Computed values

[optB86b-vdW] bilayer of MoSiGeN4 (N-Si-N-Mo-N-Ge-N from the bottom) on MoSiGeN4 (N-Ge-N-Mo-N-Si-N from the bottom) in AbBcBbA CbBaBbC stacking, site letters run upward through the stack, cations lowercase and anions uppercase (remark: not checked against measurements): theoretical band gap E_g = 1.34 eV
[DD-PBE0 on HSE06 geometries] GaAs, Ga-on-As antisite defect adjacent to an O-for-As substitution, charge 0, spin 1/2, about C1 symmetry, nucleus: Ga with 3 As at 2.46 to 2.50 Å and 1 Ga at 2.49 Å, 2.49 Å from the atom with the most spin (remark: the isotropic part lacks core polarization): ⁶⁹Ga isotropic hyperfine coupling = 263 MHz, Ga-69 dipolar hyperfine constant A_dip (A∥ = A_iso + 2A_dip) = 22.2 MHz
[HSE06 (relaxed in HSE06) + transition-state theory with r2SCAN prefactors] O vacancy in amorphous In–Sn–Zn–O with a cation ratio In:Sn:Zn of 1:1:1, mean of the values at the individual sites (remark: a learned potential made the glass; not checked against measurements): log₁₀ Γ_v (Γ_v in s⁻¹), minimum-barrier vacancy hop, charge +2, T = 100 °C = 5.0, log₁₀ Γ_v (Γ_v in s⁻¹), minimum-barrier vacancy hop, charge +2, T = 250 °C = 7.3, log₁₀ Γ_v (Γ_v in s⁻¹), minimum-barrier vacancy hop, charge +2, T = 400 °C = 8.5
[RPBE at r2SCAN's lattice] cubic Y2O3 in Ia-3, F-for-O substitution adjacent to a Si-for-Y substitution, C1 geometry, q = +2: mean separation of the defect's silicon atom from 4 neighbouring oxygen atoms = 1.699 Å, mean separation of the defect's fluorine atom from 3 neighbouring yttrium atoms = 2.281 Å
[DD-RSH-CAM] Ga3AlP4 in P-43m, Nb-for-Ga substitution, ordered phase of the alloy (remark: less sure for a partly filled d or f shell; a charge may not be stable): ε(2+/1+) − E_v = 0.19 eV, E_c − ε(2+/1+) = 2.19 eV, ε(0/1-) − E_v = 2.27 eV, E_c − ε(0/1-) = 0.10 eV
[RPBE//rev-vdW-DF2] reaction Ti(N(CH3)2)2Cl2* → Ti(N(CH3)2)2Cl* + Cl* on Al-terminated γ-TiAl(110) precovered with 5.8 C2H5 per nm², surface cell area 1.37 nm² (remark: the surface itself rearranges; the barrier may be too high, as the path starts above the reactants' lowest state; may include the slab's own magnetism; the program warned about an electronic state; the layer rearranges into a higher form than its reference, and a lower one may exist; may include a further rebuilding of the surface; the reactant is unbound in this method, so this means little): activation barrier relative to the adsorbed reactant = 2.36 eV
[HSE06] 4H-SiC, Si-on-C antisite defect adjacent to the O interstitial, 4H polytype, charge +1, spin 1/2, on the quasi-cubic site of C, about C1 symmetry, nucleus: O with 3 Si at 1.63 to 1.96 Å, part of the defect, 1.63 Å from the atom with the most spin (remark: this charge is never the stable one): p-projected spin magnetization within the atom's PAW sphere = 0.056 electrons
[ωB97M-V/C-PCM//B3LYP-D4] wet-etch step cleaving the Ge-H bond of Ge(SiH3)3-H (SiGe cluster model) with HF2⁻ and NH4⁺ in water, 1 M pre-complexed etchant, +3 explicit H2O, direct reaction, no adduct formed (remark: this method missed its lab check): ΔG of the reactant complex vs. separated reactants (25 °C) = 36.9 kJ/mol, Gibbs energy of the transition state relative to the separated reactants (2 Ge-F bonds form, Ge-H breaks and H transfer, 25 °C) = 143.8 kJ/mol, relative Gibbs energy of the post-reaction complex (25 °C, separated reactants as zero) = 28.3 kJ/mol
[r²SCAN] rhombohedral YOF in R-3m, Sr-for-Y substitution: r_min(Sr–O), charge state q = +1 = 2.37 Å, magnitude of the Sr displacement from its lattice site for defect charge +1 = 0.07 Å, r_min(Sr–F), charge state q = 0 = 2.38 Å, magnitude of the Sr displacement from its lattice site for defect charge 0 = 0.18 Å
[r2SCAN+rVV10] α-cristobalite SiO2(101) with 4.9 single silanols per nm², gain peak (mostly the antisymmetric deformation of CH3 bonded to Si; the higher in wavenumber of 2 such) in the infrared difference spectrum (after less before, reacting groups only, field normal to the surface, 20 cm-1 line width) of the step O-H* + SiMe3(NMe2) → O-SiMe3* + HNMe2, 1.6 nm² cell (remark: such values missed their lab check in r2SCAN+rVV10; the product may have lower forms): harmonic normal-mode frequency = 1469 cm^-1
[LAK on r2SCAN geometries] amorphous oxide with a metal composition of In:Ga:Zn = 2:3:1, H atom (neighbours In at 1.89 Å (which has 4 O), In at 1.90 Å (4 O); nearest O at 2.74 and 2.79 Å) at an O vacancy holding one H (charge -1; as H on metal; the missing O was bonded to 3 In; nearest metals In at 1.8 Å, In at 2.3 Å, In at 2.5 Å, Zn at 2.9 Å and Ga at 3.0 Å) (remark: such values missed their lab check, which had only other elements; a learned potential made the glass; metals trap two of the electrons, and in HSE06 such forms are almost never as stable as charge +1): quadrupolar coupling C_Q(²H) = 0.054 MHz, electric field gradient asymmetry parameter = 0.43
[HSE06-D3(BJ)//r2SCAN+rVV10] hydroxylated MgO(111), with 13.1 bridging OH per nm², reaction O-H* + TiCl4 → O-TiCl3* + HCl (first ligand exchange), 0.91 nm² cell (remark: r2SCAN+rVV10 missed its lab check on barriers; a lower path may exist; the path was followed in a higher electronic state; the saddle may be that of another motion): activation energy referenced to an intermediate = 0.25 eV, ΔE‡ measured from the infinitely separated reactants = -0.58 eV, E_b,rev referenced to the adsorbed products = 1.97 eV, overall reaction barrier, maximum energy rise from any state to a subsequent state, including product desorption = 0.50 eV
[LAK on r2SCAN geometries] amorphous oxide with a metal composition of In:Ga:Zn = 5:1:6, Zn atom (bonded to 5 O; 3.20 Å from the defect) at an O vacancy with one H 2.7 Å away (charge -1; as H on metal; the missing O was bonded to 2 In and 2 Zn; the metals nearest to the vacant site are In at 1.7 Å, Zn at 1.9 Å, In at 2.0 Å, Zn at 2.7 Å and Ga at 3.6 Å) (remark: such values missed their lab check; a learned potential made the glass; it may ionize in a larger cell; metals trap two of the electrons, and in HSE06 such forms are almost never as stable as charge +1): zinc-67 quadrupolar coupling C_Q = 15.1 MHz
[r2SCAN+rVV10//rev-vdW-DF2] SiH3CH3* → CH3* + SiH3* on Cl-precovered (6.9 nm⁻²) Ni/Si-terminated NiSi(111), surface cell area 1.16 nm² (remark: the same calculation in rev-vdW-DF2 missed its lab check on clean surfaces' barriers; the barrier may be too high, as the path starts above the reactants' lowest state; the saddle has no imaginary mode on a rigid slab; the layer rearranges into a higher form than its reference, and a lower one may exist): activation barrier relative to the adsorbed reactant = 2.17 eV, apparent activation energy relative to the gas-phase reactant = 1.67 eV
[PBE0-D3(BJ)//ωB97X-D3(BJ)] exchange reaction BCl(CH2CH3)2(g) + Zn(C2H5)2(g) → B(CH2CH3)3(g) + Zn(C2H5)Cl(g) (remark: not checked against measurements): reaction enthalpy ΔH_r (298 K) = -72.3 kJ/mol
[ωB97M-V/C-PCM//B3LYP-D4] HF2⁻ attack on cluster-modeled low-k organosilicate (Si(OH)3-CH3) in water with Si-C bond rupture, with 2 extra explicit water molecules and 1 M etchant, via an associative route (remark: this method missed its lab check; the change with temperature is unreliable): log10 of the Eyring rate constant per bond (s⁻¹) at 80 °C and 1 M etchant = -11.5
[r2SCAN+rVV10] SnO2 in non-crystalline form, reaction Sn-O + HCl → Sn-Cl + H-O of one molecule with one Sn-O bond, for cleavage of one 2.05 Å bond selected for a low transition-state energy, where the attacked Sn has 5 O neighbors and the departing O has 3 Sn neighbors, with angles of 106° and 126° to the bond at that O (remark: this method missed its lab check on reaction energies; a learned potential made the glass; other bonds change too; the search is unsure in glasses with a metal; the molecule falls apart with no barrier; the attacked bond doesn't fully break): ΔE_rxn (vs. free molecule + empty glass, negative = favourable) = 0.27 eV
[HSE06 + transition-state theory with r2SCAN prefactors] interstitial hydrogen in amorphous indium gallium zinc oxide (In:Ga:Zn = 2:2:1), realization no. 7 of the 168-atom cell (remark: a learned potential made the glass; the activation energy is too high, to judge by measurements): log10(D [cm²/s]) (q = +1, T = 100 °C) = -15.5, log10(D [cm²/s]) (q = +1, T = 200 °C) = -12.6, log10(D [cm²/s]) (q = +1, T = 300 °C) = -10.7, log10(D [cm²/s]) (q = +1, T = 400 °C) = -9.4
[G0W0@ωB97X-D3(BJ)//ωB97X-D3(BJ)] gaseous BClI2, name: chlorodiiodoborane: E_B of occupied level 1 (numbered from the HOMO, degenerate levels grouped) = 9.7 eV, E_B of occupied level 2 (numbered from the HOMO, degenerate levels grouped) = 10.1 eV, E_B of occupied level 3 (numbered from the HOMO, degenerate levels grouped) = 10.6 eV, E_B of occupied level 4 (numbered from the HOMO, degenerate levels grouped) = 10.9 eV, E_B of occupied level 5 (numbered from the HOMO, degenerate levels grouped) = 11.3 eV, E_B of occupied level 6 (numbered from the HOMO, degenerate levels grouped) = 13.4 eV
[r2SCAN+rVV10] Mg/Si co-substituted wurtzite AlN with cation-site fractions of 16.7% Mg and 16.7% Si, ε = +1% (biaxial), (0001) film, Al32Mg8Si8N48 SQS supercell, collective wurtzite-to-wurtzite inversion via the layered-hexagonal geometry (remark: this method missed its lab check; real films switch at far lower fields): E_c (intrinsic, max. path slope, forward) = 35.2 MV/cm, E_c (intrinsic, max. path slope, backward) = 35.4 MV/cm
[r2SCAN+rVV10] CO adsorbed on Si(111), with one F on each top Si atom, coverage 0.87 per nm², intact (remark: not checked against measurements; an idealized termination): E_ads (negative for stable adsorption) = -0.09 eV
[r²SCAN] monoclinic ZrO2 in P21/c, Pd on Zr's site, net spin 0 μB at charge 0 and 1 μB at charge -1 (remark: the host also self-traps holes; such barriers missed their lab check, and real ones can be far lower): hole capture barrier E_b (classical, CCD, initial charge state q = -1) = 0.17 eV, hole capture barrier from Marcus theory (initial charge state -1) = 0.13 eV
[rev-vdW-DF2] reaction Hf(CH3)(NH2)Cp2* → Hf(CH3)Cp2* + NH2* on Hf/N-terminated HfN(100) (remark: this method puts whole depositions too far uphill): reaction energy with each species adsorbed separately = 0.39 eV
[r2SCAN molecular dynamics] fluorinated wurtzite ZnO(0001), with 5.6 bridging F per nm², recoil ejection of Zn from the surface, outward kick perpendicular to the surface on the Zn atom (3 Zn-O plus 2 Zn-F surface bonds, 1.10 Å below the top atom), 1.08 nm² supercell at 0 K (remark: not checked against measurements): outward translational energy of desorbed ZnF2 (estimated, 5.727 eV recoil) = 0.05 eV, outward translational energy of desorbed ZnF2 (estimated, 5.965 eV recoil) = 0.31 eV, outward translational energy of desorbed ZnF2 (estimated, 7.243 eV recoil) = 1.46 eV, outward translational energy of desorbed ZnF2 (estimated, 11.89 eV recoil) = 4.83 eV
[PBEsol ΔSCF on r2SCAN+rVV10 geometries] Mo(110)-(2×1) with 0.5 ML of O in threefold hollow sites, Co atom (in C12H10Co2O6; bonded to 6 C and Co) of reacted dicobalt hexacarbonyl tert-butylacetylene (rearranged), 0.55 nm⁻² coverage (remark: its lab check passed, but had no case like this; its calibration, in a metal, may not carry over; other products may be lower; less sure for a transition metal in a compound): Co 2p3/2 binding energy (referenced to the Fermi level, calibrated to one measured line) = 780.53 eV
[HSE06 ΔSCF on r2SCAN+rVV10 geometries] aminated m-HfO2(001) with 3.8 bridging NH2/nm² and 3.8 bridging OH/nm², surface Hf atom (bonded to 5 O, and to 2 O of the adsorbate; 1.3 Å below the adsorbate-free surface's top heavy atom) beside reacted CO2 (turned into CH2NO2 (with NH2 from the slab, on Hf)), 0.95 nm⁻² coverage (remark: its lab check passed, but had no case like this; the surface is metastable, as it has a lower form; other products may be lower; less sure for a transition metal in a compound): E_B(Hf 4f7/2) − E_B(substrate Hf 4f7/2) = 0.00 eV
[HSE06 on r2SCAN+rVV10 geometries] layered hexagonal (held flat) GaN with Mg on 8.33% of the cation sites and Hf on 8.33% of the cation sites, clamped to the wurtzite phase's (0001) plane at -2% biaxial strain, one quasi-random Ga40Mg4Hf4N48 cell (remark: this method missed its lab check): theoretical band gap E_g (counting any defect levels) = 2.98 eV
[HSE06 + one-dimensional multiphonon theory] InGaZnO4 in P2/m, W-for-In substitution adjacent to a native O interstitial, ordered-cation cell, In site, coordination number 6 (O), d_avg = 2.19 Å, M = 1 μB (q = +2), M = 0 μB (q = +1), metastable at q = +1 (remark: one charge is never the lowest (negative U); other routes probably dominate; such values missed their lab check badly, and real capture can be far faster): direct multiphonon electron capture cross-section at 300 K, charge state +2 = 2.6e-16 cm², direct multiphonon electron capture cross-section at 150 K, charge state +2 = 2.7e-16 cm², direct multiphonon electron capture cross-section at 450 K, charge state +2 = 2.4e-16 cm², direct multiphonon rate coefficient for electron capture at T = 300 K into the defect with initial charge q = +2 = 6e-09 cm³/s, E_a of the electron capture cross section around 300 K, defect initially in charge state +2 = 0.00 eV, direct MPE hole capture cross section at 300 K (initial charge +1) = 7.3e-20 cm²
[rev-vdW-DF2] the reaction Ru(Me-amd)2(CO)2* → Ru(CH3NC(CH3)NCH2)(Me-amd)(CO)2* + H* on Ru(10-15) precovered with 11.8 H per nm², 1.69 nm² cell, Me-amd: N,N'-dimethylacetamidinate (remark: this method missed its lab check on clean surfaces' barriers; an adsorbed state may be short-lived): activation barrier relative to the adsorbed reactant = 0.95 eV
[r2SCAN + one-dimensional multiphonon theory with HSE06 coupling] sapphire (Al2O3), Ga-for-Al substitution adjacent to the H interstitial, total spin moment of 1 μB in the 0 charge state and 0 μB in the -1 charge state (remark: one charge is never the lowest (negative U); such values missed their lab check badly, and real capture can be far faster): direct multiphonon electron capture cross-section at 300 K, charge state 0 = 1.7e-15 cm²
[r2SCAN on HSE06 geometries] A-La2O3, Ge-for-La substitution adjacent to a native O interstitial, charge +2, spin 1/2, about C1 symmetry, nucleus: La with 7 O at 2.34 to 2.81 Å, 4.78 Å from the atom with the most spin: local spin population from Voronoi analysis = 0.002 electrons
[r2SCAN+rVV10] GaF3(01-12) with an extra GaF3 formula unit, added Ga atom (originally bonded to 6 F) carrying 1 TMEDA (TMEDA = tetramethylethylenediamine), 2.01 nm² surface cell: atoms-in-molecules (AIM) Bader charge of Ga = 2.01 e, total Bader charge of the ligands = 0.45 e, outward atomic displacement of Ga = 0.83 Å, bond length from the Ga atom to its nearest bonded surface atom = 1.87 Å, number of surface bonds retained by the Ga atom = 2